First-principles data

DFT (LDA) run on ordered Sn0.5Ge0.5S2 (#82) (remark: doubtful: it relaxed to a cell whose proportions differ from the given one's by over 8%) finished: energy of mixing from GeS2 and SnS2 in the I-42d structure = -3.756 meV/atom